Computed values

- Zn(C₂H₅)₂(ads) → Zn(C₂H₅)(ads) + C₂H₅(ads) on O-covered Ru(0001), initial O coverage 9.8 atoms nm⁻², cell cross-section 1.02 nm^2: RPBE//rev-vdW-DF2 (remark: any barrier to entering the layer is left out) energy of the transition state relative to the gas-phase reactant 0.35 eV
- SiH₃N(CH₃)₂(ads) → SiH₂N(CH₃)₂(ads) + H(ads) over Cl-precovered (7.2 per nm²) Ru/Si-terminated RuSi(110) of the CsCl type, cell cross-section 0.97 nm^2: RPBE//rev-vdW-DF2 (remark: the barrier may be too high, as the path starts above the reactants' lowest state; the surface itself rearranges; the layer rearranges into a higher form than its reference, and a lower one may exist) energy of the transition state relative to the gas-phase reactant 0.85 eV, energy of the transition state less that on the clean surface, both relative to the gas 1.57 eV
- the reaction HCOOH* → CHOH* + O* on Ir(111) precovered with 1.9 hfac per nm², 1.61 nm² cell, hfac: hexafluoroacetylacetonate: optB88-vdW//rev-vdW-DF2 (remark: the same calculation in rev-vdW-DF2 missed its lab check on clean surfaces' barriers; any barrier to entering the layer is left out) energy of the transition state relative to the gas-phase reactant 0.15 eV
- the reaction Al(C2H5)3* → Al(C2H5)2* + C2H5* on Al-terminated RuAl(100) precovered with 7.4 CO per nm², 1.07 nm² cell: optB88-vdW//rev-vdW-DF2 (remark: the same calculation in rev-vdW-DF2 missed its lab check on clean surfaces' barriers; the barrier may be too high, as the path starts above the reactants' lowest state; the surface itself rearranges; the layer rearranges into a higher form than its reference, and a lower one may exist; any barrier to entering the layer is left out; an earlier saddle may be higher) energy of the transition state relative to the gas-phase reactant -0.58 eV
- splitting of surface-bound Si₂H₆ into adsorbed SiH₃SiH₂ and one hydrogen adatom on the silicon-terminated (112) face of tetragonal MoSi₂ precovered with 16.9 fluorine atoms per square nanometer, cell cross-section 1.24 nm^2: RPBE//rev-vdW-DF2 (remark: the layer has a lower arrangement that the search missed; the surface itself rearranges; the layer rearranges into a higher form than its reference, and a lower one may exist; may include a further rebuilding of the surface) energy of the transition state relative to the gas-phase reactant 2.05 eV, energy of the transition state less that on the clean surface, both relative to the gas 1.38 eV
- the reaction CoCp(CO)2* → Co(CO)2* + (Cp)* on Si-terminated CoSi2(111) precovered with 6.1 Co per nm², 1.49 nm² cell: rev-vdW-DF2 (remark: this method missed its lab check on clean surfaces' barriers; DFT didn't follow the whole path) energy of the transition state relative to the gas-phase reactant -2.17 eV
- the reaction N2H4* → 2 NH2* on Mo(110) precovered with 2.9 (CH3)3CN per nm², 1.75 nm² cell: optB88-vdW//rev-vdW-DF2 (remark: the same calculation in rev-vdW-DF2 missed its lab check on clean surfaces' barriers; any barrier to entering the layer is left out) energy of the transition state relative to the gas-phase reactant -0.86 eV
- reaction NiCp(NO)* → Ni(NO)* + (Cp)* on Ni/Si-terminated NiSi(111) precovered with 5.2 CH3 per nm², cell cross-section 1.16 nm^2: r²SCAN+rVV10//rev-vdW-DF2 (remark: the same calculation in rev-vdW-DF2 missed its lab check on clean surfaces' barriers; the layer rearranges into a higher form than its reference, and a lower one may exist; a lower path may have been missed) energy of the transition state relative to the gas-phase reactant 0.98 eV
- the reaction Al(CH3)2Cl* → Al(CH3)Cl* + CH3* on Al/Sc-terminated Al3Sc(111) precovered with 4.3 N(CH3)2 per nm², 1.16 nm² cell: r²SCAN+rVV10//rev-vdW-DF2 (remark: the same calculation in rev-vdW-DF2 missed its lab check on clean surfaces' barriers; the saddle has no imaginary mode on a rigid slab; the layer rearranges into a higher form than its reference, and a lower one may exist) energy of the transition state relative to the gas-phase reactant 0.70 eV, energy of the transition state less that on the clean surface, both relative to the gas 1.80 eV
- the reaction Si3H8* → SiH3SiHSiH3* + H* on Co/Si-terminated CoSi(100) precovered with 3.2 Me-amd per nm², 1.56 nm² cell, Me-amd: N,N'-dimethylacetamidinate: RPBE//rev-vdW-DF2 (remark: the layer has a lower arrangement that the search missed; the barrier may be far too high, as the path may not begin at the reactant's lowest pose) energy of the transition state relative to the gas-phase reactant 3.49 eV
- decomposition of surface-bound PtCl₂(CO)₂ to surface-bound PtCl(CO)₂ and Cl on Si-terminated PtSi(011) (b < a < c) bearing an Pt precoverage of 17.7 per nm², cell cross-section 1.58 nm^2: r²SCAN+rVV10//rev-vdW-DF2 (remark: the same calculation in rev-vdW-DF2 missed its lab check on clean surfaces' barriers; the surface itself rearranges) energy of the transition state relative to the gas-phase reactant -2.73 eV
- CO decomposition (CO* → C* + O*) on Si-terminated TaSi₂(101̄2) predosed with 15.7 Si per nm², cell cross-section 1.53 nm^2: optB88-vdW//rev-vdW-DF2 (remark: the same calculation in rev-vdW-DF2 missed its lab check on clean surfaces' barriers; the layer has a lower arrangement that the search missed; the saddle has no imaginary mode on a rigid slab; the surface itself rearranges; the layer is metastable) energy of the transition state relative to the gas-phase reactant -0.38 eV, energy of the transition state less that on the clean surface, both relative to the gas -0.02 eV
- elementary step AlH(CH₃)₂* → AlH(CH₃)* + CH₃* over the Al termination of Al₃Ti(110) in the presence of preadsorbed fluorine (15.0 atoms/nm²), cell cross-section 1.4 nm^2: r²SCAN+rVV10//rev-vdW-DF2 (remark: the same calculation in rev-vdW-DF2 missed its lab check on clean surfaces' barriers; the layer has a lower arrangement that the search missed; the barrier may be too high, as the path starts above the reactants' lowest state; the saddle has no imaginary mode on a rigid slab; the surface itself rearranges; the layer rearranges into a higher form than its reference, and a lower one may exist; may include a further rebuilding of the surface; the saddle is mainly another motion than the bond's breaking) energy of the transition state relative to the gas-phase reactant 0.46 eV
- the reaction AlCpCl2* → AlCl2* + (Cp)* on Al-terminated NiAl(100): RPBE//rev-vdW-DF2 energy of the transition state relative to the gas-phase reactant -1.66 eV
- reaction Rh(C2H4)2(acac)* → Rh(C2H4)(acac)* + C2H4* on Rh(111) precovered with 11.4 Al per nm², 1.57 nm² cell, acac: acetylacetonate: r²SCAN+rVV10//rev-vdW-DF2 (remark: the same calculation in rev-vdW-DF2 missed its lab check on clean surfaces' barriers; the layer has a lower arrangement that the search missed; the barrier may be far too high, as the path may not begin at the reactant's lowest pose; the surface itself rearranges; the energy of spin polarization is rev-vdW-DF2's; the search may have missed a lower arrangement of the layer; the slab's lower magnetic state isn't used) energy of the transition state relative to the gas-phase reactant -4.07 eV
- the reaction WCl5* → WCl4* + Cl* on Si-terminated tetragonal WSi2(112) precovered with 5.6 I per nm², 1.24 nm² cell: rev-vdW-DF2 (remark: this method missed its lab check on clean surfaces' barriers; the layer has a lower arrangement that the search missed; the surface itself rearranges; the layer rearranges into a higher form than its reference, and a lower one may exist; may include a further rebuilding of the surface; any barrier to entering the layer is left out) energy of the transition state relative to the gas-phase reactant -0.30 eV
- the reaction SiH3N(CH3)2* → SiH2N(CH3)2* + H* on Si-terminated Mo3Si(110) precovered with 14.8 F per nm², 1.35 nm² cell: RPBE//rev-vdW-DF2 (remark: the surface itself rearranges; counts from the reactant's rearranged layer; the top may be too high, as its layer is in a higher form than the reactant's; may include a further rebuilding of the surface; any barrier to entering the layer is left out; the saddle is mainly another motion than the bond's breaking) energy of the transition state relative to the gas-phase reactant 1.63 eV
- reaction Ti(N(CH3)2)4* → Ti(CH3NCH2)(N(CH3)2)3* + H* on Si-terminated C54-TiSi2(111) precovered with 13.2 H per nm², cell cross-section 1.82 nm^2: rev-vdW-DF2 (remark: this method missed its lab check on clean surfaces' barriers; the layer has a lower arrangement that the search missed; the surface itself rearranges; counts from the reactant's rearranged layer; the search may have missed a lower arrangement of the layer; may include a further rebuilding of the surface; any barrier to entering the layer is left out) energy of the transition state relative to the gas-phase reactant -0.44 eV
- reaction NiCp(NO)* → Ni(cyclo[CCHCHCHCH])(NO)* + H* on Si-terminated NiSi2(111) precovered with 7.8 H per nm², cell cross-section 1.15 nm^2: optB88-vdW//rev-vdW-DF2 (remark: the same calculation in rev-vdW-DF2 missed its lab check on clean surfaces' barriers; the surface itself rearranges; the layer rearranges into a higher form than its reference, and a lower one may exist) energy of the transition state relative to the gas-phase reactant 0.97 eV